wurtzite AlN [P63mc], Sc–Y complex (Sc(Al)–Y(Al)), charge -1, spin 1/2, about C1 symmetry, nucleus: Al with 4 N at 1.83 to 1.91 Å, 3.13 Å from the atom with the most spin by DD-PBE0 on HSE06 geometries (remark: the isotropic part lacks core polarization) -> a_iso(²⁷Al) 19.8 MHz, ²⁷Al dipolar hyperfine coupling b (A∥ = a_iso + 2b) 0.90 MHz
alpha-Al2O3 [R-3c], Y on Al's site next to Zr on Al's site, charge -1, spin 1, about C1 symmetry, nucleus: Al with 6 O at 1.84 to 2.02 Å, 3.55 Å from the atom with the most spin by HSE06 (remark: the isotropic part lacks core polarization) -> a_iso(²⁷Al) 10.2 MHz, ²⁷Al dipolar hyperfine coupling b (A∥ = a_iso + 2b) 0.63 MHz